* reaction Hf(N(CH3)2)CpN* → HfCpN* + N(CH3)2* on Hf/N-terminated HfN(100): rev-vdW-DF2 Hf-N bond length in the transition state (breaking bond) 3.47 Å, rigid-slab imaginary frequency at the first-order saddle point, given as a positive number 154 cm^-1, q_Bader(ads) at the TS -1.19 e, ZPE(TS) − ZPE(reactant state) -0.04 eV
* an extra Mn atom in porous organosilicate glass (SiCOH) with two methyl groups to three Si, charge +1, Fermi level at mid-gap, mean over cells' lowest sites: r²SCAN (remark: not checked against measurements; the glass is a bond-switching model) solution energy referenced to bulk Mn 2.30 eV, solution energy referenced to the isolated Mn atom -0.93 eV
* Ru(0001), with a quarter layer of O in hcp hollows (2×2), O atom (bonded to C and Si, and to Ru of the surface; one of 2 alike) of intact adsorbed Si(nPr)(OMe)3, coverage 0.57 per nm²: PBEsol ΔSCF on r²SCAN+rVV10 geometries (remark: its lab check passed, but had no case like this) O 1s BE (vs. E_F, one-point calibration to experiment) 532.56 eV
* decomposition of surface-bound Rh(CH2CHCH2)(CO)2 to surface-bound Rh(CH2CHCH)(CO)2 and H on Rh(111) with 2.0 coadsorbed CH2CHCH2 per nm², cell cross-section 1.01 nm^2: harmonic transition-state theory on optB88-vdW//rev-vdW-DF2 (remark: the same calculation in rev-vdW-DF2 missed its lab check on clean surfaces' barriers; may be too fast, as any rise to the separated fragments isn't counted) log10(k_f/s⁻¹) at 200 °C 4.6, log10(k_f/s⁻¹) at 300 °C 6.0, log10(k_f/s⁻¹) at 400 °C 7.1, log10 of the reactive sticking coefficient at 300 °C, neglecting site blocking by the layer 0.0
* gold dialuminide in Fm-3m, No. 225, Ru_Al center: PBEsol on r²SCAN geometries (remark: not checked against measurements) heat of solution of ruthenium (references: bulk Ru and bulk Al) 2.25 eV
* α-cristobalite SiO2(101) with a single-silanol surface concentration of 4.9 × 10¹⁴ cm⁻², reaction O-ZnMe* + NH3 → O-Zn(NH2)* + CH4 (co-reactant's ligand exchange; following O-H* + ZnMe2 → O-ZnMe* + CH4; the grafted Zn is bonded to one O of the surface), slab area 1.63 nm² per cell: transition-state theory on r²SCAN+rVV10 (remark: this method missed its lab check on barriers) log_10 k(400 °C) for barrier crossing by the adsorbed reactant (k in s⁻¹) 5.3
* Ge(111), with one H on each top Ge atom, ordered monolayer of the alkyne C8H6 (Ge-H* + R-C≡CH → Ge-CH=CHR*, R = phenyl), 3.61 molecules per nm², 2 per cell: rev-vdW-DF2 (remark: this kind of calculation missed its lab check; such changes were mostly too negative) coating-induced vacuum level shift without band bending -0.82 eV
* SiHCl3 + SiH4 → SiH2Cl2 + SiH3Cl (gas-phase ligand exchange): PW6B95-D3(BJ)//ωB97X-D3(BJ) (remark: not checked against measurements) enthalpy change of the reaction at 298 K 7.4 kJ mol⁻¹
* near-interface Si dangling bond backed by three O, SiO2 on Si0.75Ge0.25(110) strained to Si, 4.3 Å into the amorphous SiO2 from interface 2, total charge 0, reaction: Si-H + HCl → Si-Cl + H2: HSE (remark: one path at one site in one model; an end point may not be fully relaxed; not checked against measurements) transition-state energy relative to the isolated neutral passivated site and gas-phase HCl 2.30 eV, final-state energy relative to the isolated neutral passivated site and gas-phase HCl -0.24 eV, reaction energy for infinitely separated reactants and products -0.40 eV
* a-HfO2 surface, OH coverage 6.7 nm⁻², reaction O-Hf(C5H5)(NMe2)2* + H2O → O-Hf(C5H5)(NMe2)(OH)* + HNMe2 (co-reactant's ligand exchange; following O-H* + HfCp(NMe2)3 → O-Hf(C5H5)(NMe2)2* + HNMe2; the grafted Hf is bonded to one O and one OH of the surface), periodic surface cell, 1.19 nm²: transition-state theory on rev-vdW-DF2//r²SCAN+rVV10 (remark: r2SCAN+rVV10 missed its lab check on barriers; a higher saddle may lie on the way; one patch of a glass that a learned potential made; the barrier may be largely the molecule's release from another site) base-10 logarithm of the rate constant (s⁻¹) at 300 °C, with the adsorbed state as the initial state 6.9, base-10 logarithm of the rate constant (s⁻¹) at 400 °C, with the adsorbed state as the initial state 7.7
* amorphous ternary oxide containing indium and zinc in a mole ratio of 1 to 2, Zn atom (bonded to 4 O; 3.16 Å from the defect) at two interstitial H from a split H2 (charge 0; as one H on metal and a hydroxyl; the metals nearest to either H are Zn at 1.6 Å, Zn at 2.4 Å, Zn at 2.4 Å, Zn at 2.5 Å and In at 2.6 Å): LAK on r²SCAN geometries (remark: such values missed their lab check; a learned potential made the glass) ⁶⁷Zn C_Q -17.5 MHz
* gaseous Ta(NEt)I3, name: (ethylimido)triiodotantalum: binary-encounter-Bethe (BEB) theory on G0W0 levels//ωB97X-D3(BJ) (remark: not checked against measurements) total electron ionization cross section at 10 eV 0.346 Å², total electron ionization cross section at 12 eV 2.80 Å², total electron ionization cross section at 15 eV 7.87 Å², total electron ionization cross section at 20 eV 15.0 Å², total electron ionization cross section at 30 eV 23.6 Å², total electron ionization cross section at 50 eV 28.8 Å²
* Ge-Si oxidation reaction of Ge(SiH3)(OH)F-SiH3 (a molecular model of SiGe) with aqueous peroxyacetic acid, 3 extra explicit H2O, [etchant] = 1 M, multistep oxidation pathway: r²SCAN-D4/SMD//B3LYP-D4 (remark: this method missed its lab check; the change with temperature is unreliable; ωB97M-V's barriers for Ge and SiGe are far above those from measured etch rates) log10 of the Eyring rate constant per bond (s⁻¹) at 80 °C and 1 M etchant 3.6
* Si(110), with one H on each top Si atom, etch step H2O2(g) → H2O (near the surface, with no covalent bond to it) + O (on the site's own Si and its neighbour H), with the surface's Si-H parted (the first reaction of H2O2 near the Si-Si back bond of (*Si)(*SiH)2SiH), 1.25 nm² cell: HSE06-D3(BJ)//r²SCAN+rVV10 with a CCSD(T) cluster correction (remark: not checked against measurements) adsorption energy of the pre-reaction complex (negative if exothermic) -0.17 eV, ΔE (separated reactants → product) -4.52 eV
* RuAl/Hf0.5Zr0.5O2/RuAl capacitor (polar Pca2_1 (001) film, (110) electrodes, short-circuited), 8 cation planes thick, ordered alloy, CsCl-type RuAl strained to fit the film, abrupt single-domain model, polarization counted from cubic fluorite, with 1/2 O added and 1/2 H added for each outermost cation at its top interface, polarized toward the top interface, planes counted from the interface that the polarization points away from: r²SCAN+rVV10 (remark: not checked against measurements) plane-resolved DOS at E = E_F in cation plane no. 7 0.0039 per eV per cation, plane-resolved DOS at E = E_F in cation plane no. 8 0.052 per eV per cation
* H2O2-induced Mo–N bond breaking without O–O dissociation at an oxidized molybdenum nitride surface in water (cluster model: MoO2(OH)-NHMoO2OH), 1 M etchant, 3 more waters treated explicitly, bond from the metal to the incoming group forms first: PBE0-D3(BJ)/SMD//B3LYP-D4 (remark: this method missed its lab check; includes the metal's uptake of water; the metal may hold too few waters; forms with a further bridge, which can be much lower, were left out) relative Gibbs energy of the pre-reactive complex (25 °C, separated reactants as zero) 6.0 kJ mol⁻¹, ΔG‡(TS1) vs. separated reactants (Mo–O formation, 25 °C) 7.6 kJ mol⁻¹, ΔG of the first intermediate (bond unbroken, new non-aqua ligand on the metal) vs. separated reactants at 25 °C -3.5 kJ mol⁻¹, ΔG of TS2 vs. separated reactants (H transfer, 25 °C) 5.0 kJ mol⁻¹, Gibbs free energy of the second intermediate (bond intact, new non-water ligand on the metal) relative to the separated reactants at 25 °C -6.2 kJ mol⁻¹, Gibbs free energy of TS3 (Mo-N bond cleavage) relative to the separated reactants at 25 °C -5.2 kJ mol⁻¹